Simulation summary

DFT-PBEsol predicts that Cu8As (space group I4/mmm) has an atomic volume of 12 Å³ per atom.
N12-SX gives the (100) surface of FrTl2Cl3 (space group I4/mmm) (9.4 Å film) an ionization energy of 5.9 eV.
HISS predicts that a (112̄0)-oriented BaCo₂F₆ surface (space group P3̄1m) (8.0 Å film) has an E_vac − E_CBM of 1.9 eV.
rVV10 gives the neutral Te vacancy (V_{Te}) (site 2 of 5) in Bi₂Sb₄Se₄Te₅ (space group P1) (30-atom cell) a computed HOMO-LUMO gap of 0.109 eV.
DFT-HSE06 predicts that a N-for-C substitution (N_{C}) in Mn₃GeC (space group I4/mcm) (1 in 8) (remark: doubtful: the result may owe much to the strain of another method's geometry) has a near-Fermi-level density of states (DOS, window half-width ≈ 0.4 eV) of 0.300 states/eV per atom, a spin polarisation in the vicinity of the Fermi level of -4.59 %, a net spin magnetization integrated over the cell of 63.1 μ_B and a maximum site-projected spin moment of 3.224 μ_B.
DFT-PBEsol predicts that the (110) surface of KIn2ClBr2 (space group I4/mmm) (9.6 Å film) has a mean nearest-neighbour (NN) spacing of 3.121 Å, a slab thickness d between the centres of the outermost atoms of 6.370 Å and a minimum nearest-neighbour distance of 3.032 Å.
DFT-r2SCAN gives a Ca-for-Y substitution (Ca_{Y}) in Mg₃Y₂Cu (space group R3̄m) (1 in 8) a near-Fermi-level density of states (DOS, window half-width ≈ 0.4 eV) of 0.776 states/eV per atom.
DFT-PBEsol gives Y₂Pd₅Si₂ (space group P4/mmm) a formation enthalpy of -1.0 eV atom⁻¹.
DFT-r2SCAN predicts that Zr2Ir2AlGa3 (space group Cm) has an atomic volume of 17 Å³ per atom.
DFT-PBEsol predicts that CsLaTe2 (space group P63/mmc) has a formation enthalpy of -1.5 eV atom⁻¹.
DFT-r2SCAN gives Mg3Al2SiO8 (space group Cm) a formation enthalpy of -3.0 eV atom⁻¹.
DFT-r2SCAN predicts that Ti₃Fe (space group Pm3̄n) has a computed band-gap energy of 0.0 eV.
DFT-HSE06 gives SrAs₂SeS₃ (space group P1) a formation enthalpy of -0.7 eV atom⁻¹.
DFT-HSE06 predicts that a (112̄0)-oriented HfZrO surface (space group P3m1) (4.8 Å film) (remark: doubtful: it includes the strain energy of another functional's geometry) has a γ_surf of 2.0 J/m2.
SevenNet-l3i5+D3(BJ) (machine-learned potential) gives an In-for-Zn substitution (In_{Zn}) in pyrite-type ZnO₂ (1 in 16) a substitutional energy of 0.0 eV.
DFT (LDA) gives NiPtCu₆ (space group P4/mmm) (remark: doubtful: it includes the strain energy of another functional's geometry) a mixing enthalpy with respect to Pm3̄m PtCu₃ and Pm3̄m NiCu₃ of 12.12 meV/atom.